Simulation summary

InGa2AlAs4 (No. 8) by SevenNet-l3i5 (machine-learned potential) => E_form -0.35 eV per atom
PdCdHgAl (No. 6) by DFT (PBE) (remark: doubtful: it includes the strain energy of another functional's geometry) => E_form -0.20 eV per atom